Calculated properties

| Compound | System | Method | Remark | O 1s binding energy shift in the initial-state approximation, relative to the O mean in the pristine film [eV] | Change in the atom's initial-state O 1s binding energy on introducing the defect [eV] |
|---|---|---|---|---|---|
| amorphous InGaZnO4 of low density (5.53 g/cm³) | O atom (bonded to 1 In, 1 Ga and 1 Zn; 2.73 Å from the defect) at an O vacancy (charge +2; the missing O was bonded to 2 In, 1 Ga and 1 Zn; nearest metals Ga at 2.0 Å, Zn at 2.0 Å, In at 2.2 Å, In at 2.7 Å and In at 2.8 Å) | r2SCAN | not checked against measurements; a learned potential made the glass; without the cell's charged background, about 0.2 eV higher per unit of positive charge; with the core hole its sign may differ | 0.19 | 0.16 |